Computed values

Sc2In2GaN5 [C2/m], (100) surface, 9.2 Å film | r²SCAN | mean nearest-neighbour distance 2.122 Å | film thickness t from the outermost nuclear positions 8.201 Å | smallest interatomic separation 1.884 Å
orthorhombic Au$_{2}$Zn$_{3}$(100) surface [Fdd2, #43], 9.2 Å film | r²SCAN | mean nearest-neighbour distance 2.614 Å | film thickness t from the outermost nuclear positions 7.325 Å | smallest interatomic separation 2.566 Å
monoclinic ordered MoSi$_{0.5}$Ge$_{1.5}$(010) surface [Cm, #8], 8.2 Å film | r²SCAN | mean nearest-neighbour distance 2.590 Å | film thickness t from the outermost nuclear positions 6.705 Å | smallest interatomic separation 2.496 Å
orthorhombic Sc$_{2}$Se$_{2}$Te(100) surface [Immm, #71], 3.9 Å film | HSE | mean nearest-neighbour distance 2.548 Å | film thickness t from the outermost nuclear positions 3.364 Å | smallest interatomic separation 2.513 Å
NbNi4P2 [P42/mnm], (001) surface, 8.8 Å film | r²SCAN | mean nearest-neighbour distance 2.257 Å | film thickness t from the outermost nuclear positions 7.158 Å | smallest interatomic separation 2.179 Å
cubic CaTcF$_{6}$(110) surface [Fm$\bar{3}$m, #225], 8.8 Å film | r²SCAN | mean nearest-neighbour distance 1.959 Å | film thickness t from the outermost nuclear positions 8.476 Å | smallest interatomic separation 1.837 Å
hexagonal VSn$_{2}$(0001) surface [P6$_{2}$22, #180], 7.3 Å film | GGA-PBEsol | mean nearest-neighbour distance 2.817 Å | film thickness t from the outermost nuclear positions 5.165 Å | smallest interatomic separation 2.721 Å
tetragonal HfNb$_{2}$Si$_{2}$(100) surface [P4/mbm, #127], 13.6 Å film | r²SCAN | mean nearest-neighbour distance 2.559 Å | film thickness t from the outermost nuclear positions 12.19 Å | smallest interatomic separation 2.423 Å